yttrium tantalate (space group Cmmm) by PBE → lowest optical phonon at the zone centre (negative if imaginary) -128.3 cm⁻¹, mean electronic relative permittivity 4.830
cristobalite-type BPO4 (space group I-4) by PBEsol+D3(BJ) → electron effective mass 0.57 electron masses